DFT results

## Ba3HfSn2O9 in P4/mmm, +1% uniaxial deformation along [110], cell otherwise fixed
DFT (PBEsol) results
electron band mass: 0.25 m_0

## yttrium orthotantalate in P-4m2
DFT (PBEsol) results
remark: doubtful
electron band mass: 0.65 m_0